DFT results

gas-phase dissociative electron attachment e⁻ + FeCpH(CO) → FeCp(CO) + H⁻ by ωB97M-V//ωB97X-D3(BJ) (remark: not checked against measurements) -> thermochemical threshold energy at 0 K 1.53 eV
electron-induced loss of a singly charged bromine cation from gas-phase SFBr leaving neutral SF and 2 free electrons by ωB97M-V//ωB97X-D3(BJ) (remark: not checked against measurements) -> thermochemical threshold energy at 0 K 13.97 eV
diamond cubic Si, C_Si–Cl_i complex, charge +1, C1 symmetry, local vibrational mode: the highest of 3, mainly a stretch of Si-C by HSE06 at r2SCAN's lattice -> harmonic wavenumber (64-site cell, one k-point) 667 cm-1
the gas-phase reaction AlBrI2 → AlI2 + Br by a collision-limit estimate on ωB97M-V//PBE0-D3(BJ) with Lindemann falloff (remark: not checked against measurements) -> log10 of an upper bound on the rate constant in s⁻¹ (300 °C, in 100 Pa of N2) -22.2
dissociation of adsorbed CH3CH2CH3 into adsorbed CH3CH2CH2 and H on Ir(111) by RPBE//rev-vdW-DF2 -> energy of the transition state relative to the gas-phase reactant 1.14 eV
Mo(CO)6 on a-SiO2 with 2.1 OSiMe3 and 2.1 OH per nm², undissociated, 0.69 molecules/nm² by RPBE-D3//r2SCAN+rVV10 (remark: not checked against measurements; one small patch, and a learned potential made the glass; the surface is metastable, as it has a lower form) -> adsorption energy (negative if bound) -0.65 eV
ordered Hf0.5Zr0.5O2 (Pc), V_O–H_i complex, polar orthorhombic polymorph, (001) planes occupied alternately by hafnium and zirconium, net charge -2, electron spin 1/2, at the oxygen position averaging 2.11 Å from 1 Hf and 2 Zr, symmetry close to C1 by DD-PBE0 on HSE06 geometries -> net spin on all the H atoms 0.12 electrons, net spin on all the Hf atoms 0.02 electrons, net spin on all the O atoms 0.21 electrons, net spin on all the Zr atoms 0.65 electrons
H2O uptake by the [Ge(OH)5]⁻ anion in aqueous solution yielding the [Ge(OH)6]²⁻ dianion and H⁺ by ωB97M-V/C-PCM//B3LYP-D4 with no outer waters and a literature proton hydration energy (remark: the same calculation in ωB97M-V/SMD missed its lab check) -> pKa at 25 °C 24.6